crystal  case  functional  remark  result
SiH3SiH2 adsorbed on Si-terminated NiSi2(111) precovered with 9.5 Cl per nm²  1.15 nm² cell  rev-vdW-DF2  the surface itself rearranges; the layer rearranges into a higher form than its reference, and a lower one may exist  shortest bond from adsorbate Si to surface Si 2.42 Å; maximum Si-H bond length within the adsorbate 1.50 Å; length of the Si–Si bond in the adsorbed state 2.35 Å
SiH2Br2 on (110)-oriented tetragonal MoSi2 with a mixed Mo/Si terminating layer  -  rev-vdW-DF2  some starts fell apart, so it may be short-lived  shortest bond from adsorbate Si to surface Si 2.72 Å